First-principles data

- Hf2TiGeO8 (space group Cmmm): DFT (r2SCAN) calculated widest gap in the density of states around EF 2.151 eV, calculated occupied-unoccupied gap 2.151 eV
- SnTe5 (1 0 0) surface (space group P2/m), 21.9 Å slab: DFT-PBEsol work function 5.04 eV
- RhPdAs, (10-10) surface slab, slab thickness of about 11 Å, surface indexed in the ordered cell: hybrid DFT (HSE06) calculated band-gap energy 0.00 eV
- RhCo3Pt2 (space group P-3m1), (10-10) surface, 4.6 Å film: SOGGA (remark: doubtful: it includes the strain energy of another functional's geometry) specific surface energy 2.52 J/m²
- TaOsSb (1 1 0) surface (space group F-43m), 8.7 Å slab: r²SCAN+SOC (remark: doubtful) work function 4.31 eV
- CsAgO (space group I4/mmm), Pb_Ag defect, 1/12 substitution: DFT (r2SCAN) net magnetic moment of the simulation cell (spin only) 1 μB, largest atomic spin magnetic moment 0.075 μB
- CeCu2Si2, (100) surface slab, t ≈ 8 Å, outermost Ce atoms replaced with La: DFT (r2SCAN) work function 3.75 eV
- InGa3PAs3 (space group R3m), Cd substituting for In, 1 in 4: PET-OMat-S (machine-learned potential) substitution energy 0.51 eV
- GeBiTe3 (space group P-31m), isolated sheet, 2-layer-thick film: r²SCAN+D3(BJ) energy of cleavage 0.29 J/m²
- SrPd4Si (space group Pmma), V_Pd[0] defect (site 1 of 3), 24-atom host supercell: hybrid DFT (HSE06) average DOS within approximately ±0.4 eV of the Fermi level 0.268 states/eV per atom
- BaSrW2O8 (1 0 0) surface (space group I-4m2), 11.8 Å slab: vdW-DF3-opt1 calculated minimum direct band gap 4.622 eV
- La8IrPt5 (space group I-4), V_La[0] defect (next to 3 Pt), 28-atom host supercell, chemical potentials taken from the elemental phases: hybrid DFT (HSE06) (remark: doubtful: it includes the strain energy of another functional's geometry) formation enthalpy 2.05 eV
- Na7Ag5Sb4O16 (space group P2): DFT-PBEsol ΔEf -1.27 eV per atom
- NbPd12Sn3 (space group P4/mmm), Sn_Pd[0] defect (site 2 of 5), 32-atom host supercell: OFR2 average DOS within approximately ±0.4 eV of the Fermi level 0.483 states/eV per atom
- Co3PdNi6 (space group P21/m): N12 average DOS within approximately ±0.4 eV of the Fermi level 1.281 states/eV per atom, spin polarization P close to the Fermi level -65.85 %, largest atomic spin magnetic moment 1.663 μB
- BaBe2N2 (1 0 1) surface (space group I4/mcm), 4.7 Å slab: hybrid DFT (HSE06) calculated band-gap energy 2.32 eV
- YAg2In, (110) surface slab, t ≈ 10 Å, outermost Ag atoms replaced with Au: rev-vdW-DF2 average DOS within approximately ±0.2 eV of the Fermi level 0.488 states/eV per atom
- Sr4CaTe5 (space group I4/mmm): DFT (r2SCAN) ΔEf -2.01 eV per atom
- LaRhGa3 (space group I4mm): hybrid DFT (HSE06) average DOS within approximately ±0.2 eV of the Fermi level 0.490 states/eV per atom
- Zr2CoGa (space group P21/m): DFT-PBEsol mean atomic volume 17.5 Å^3/atom
- RhNiCu4 (1 1 0) surface (space group P4/mmm), 5.4 Å slab: mBEEF (remark: doubtful) work function 4.75 eV
- Fe2Pd9Bi (space group P4/mmm), Cu substituting for Pd (site 2 of 4), 1 in 18: DFT (r2SCAN) average DOS within approximately ±0.4 eV of the Fermi level 0.631 states/eV per atom, spin polarization P close to the Fermi level -45.44 %, net magnetic moment of the simulation cell (spin only) 18.03 μB, largest atomic spin magnetic moment 3.538 μB
- NaCuBrI (11-20) surface (space group P3m1), 4.3 Å slab: DFT (r2SCAN) calculated band-gap energy 2.77 eV
- SrO3 (1 0 0) surface (space group Aea2), 8.8 Å slab: HSE12 (remark: doubtful: it includes the strain energy of another functional's geometry) specific surface energy 0.49 J/m²
- CsKMgPb (space group Ama2), Ba_K defect, 1/8 substitution: hybrid DFT (HSE06) substitution energy -0.45 eV
- GaAl5N4P2 (space group P3m1), P_N[0] defect (site 2 of 4), 36-atom host supercell: hybrid DFT (HSE06) calculated widest gap in the density of states around EF 0.416 eV, calculated occupied-unoccupied gap 0.416 eV
- TiSi2 (space group C2/c), Be_Si defect (12-fold site), 1/20 substitution: MACE-MPA-0 (machine-learned potential) substitution energy 0.25 eV
- MgCdZn2Se3S (space group Cm): evGW@r²SCAN calculated band-gap energy 2.82 eV
- Hf5MoRu4 (1 0 1) surface (space group P4/mmm), 9.5 Å slab: DFT (r2SCAN) mean distance to the closest neighbouring atom 2.670 Å, geometric slab thickness excluding atomic radii 8.628 Å, shortest interatomic distance d_min 2.563 Å
- CaHf3Pd12 (space group P4/mmm): DFT (r2SCAN) average DOS within approximately ±0.4 eV of the Fermi level 0.241 states/eV per atom
- In3AlN3P (space group P3m1), Pb_In defect (next to 4 N), 1/12 substitution: DFT (LDA) (remark: doubtful: it includes the strain energy of another functional's geometry) substitution energy 2.22 eV
- PtNiGe2 (0 1 0) surface (space group P21/m), 3.6 Å slab: DFT-PBEsol (remark: doubtful) average DOS within approximately ±0.2 eV of the Fermi level 0.531 states/eV per atom